First-principles data

Al2Ga2NP3 in Cm, monoclinic, (100) biaxial strain, ε = +1%; TASK; mean electron mass: 0.33 m_e